Sc2In3AlN6 [P2/m] by DFT-PBE => effective mass of electrons 0.12 m_0
tetragonal YSc2GaN4 [P4mm] by DFT-PBEsol => effective mass of electrons 0.46 m_0
orthorhombic MgZnO2 [Pmmn] by DFT-PBE => effective mass of electrons 0.25 m_0
zinc-blende CdTe by WC => effective mass of electrons 0.05 m_0 [experiment: electron mass = 0.11 m_e (298 K)]
orthorhombic B4N3P [Pmm2] by GFN1-xTB (tight binding) (remark: doubtful) => effective mass of electrons 0.72 m_0
trigonal GaAl2P3 [P3m1], on the lattice of InAl2P3 by DFT-PBE => effective mass of electrons 0.12 m_0
zinc-blende AlAs [F-43m], +1.5% uniaxial strain along [111] by DFT-PBEsol => effective mass of electrons 0.32 m_0 [experiment: unstrained AlAs (zincblende, F-43m): electron mass = 0.35 m_e (X minimum)]
HfZrC2O8 [I-4m2] by DFT-PBE => effective mass of electrons 1.70 m_0
trigonal HfSiC2 [P3m1], +1.5% biaxial strain in the (0001) plane by WC => effective mass of electrons 0.58 m_0
15R-SiC [R3m], +1% biaxial strain in the (0001) plane, other dimensions held by GFN1-xTB (tight binding) => effective mass of electrons 0.56 m_0 [experiment: unstrained SiC (15R, R3m): electron mass = 1 m_e]
trigonal Ga2BP3 [P3m1] by DFT (r2SCAN) => effective mass of electrons 0.25 m_0
8H-ZnS [P63mc], -1% biaxial strain in the (10-10) plane by DFT (LDA) => effective mass of electrons 0.16 m_0 [experiment: unstrained ZnS (hexagonal (C6v)): electron mass = 0.28 m_e (single crystal)]